Calculated properties

Q: What does DFT (r2SCAN) give for an O atom (bonded to 3 In and 1 Ga; 3.14 Å from the defect) at an O vacancy (charge 0; the missing O was bonded to 2 Ga and 1 Zn; nearest metals Ga at 1.4 Å, Ga at 1.6 Å, Zn at 2.2 Å, Ga at 3.3 Å and In at 3.3 Å) in low-density amorphous InGaZnO4 (5.24 g/cm³) (remark: such values missed their lab check; a learned potential made the glass; the sign means little, as η is near 1)?
A: The C_Q(¹⁷O) is 2.48 MHz and the electric-field-gradient (EFG) asymmetry η is 0.91.